rev-vdW-DF2 predicts that hexagonal BP in No. 194 has an a of 3.213 Å, a c-axis lattice parameter of 7.143 Å, a ρ_calc of 2.174 g/cm3, a mean NN distance of 1.855 Å and a mean interlayer distance of 3.571 Å. Experiment gives BP (sphalerite, F-43m) a density of 2.97 g/cm³ (theoretical (X-ray) density).
r²SCAN+D3(BJ) predicts that the (11-20) surface of CdZn3O4 in P3m1 (6.7 Å film) has an ionisation energy of 6.12 eV.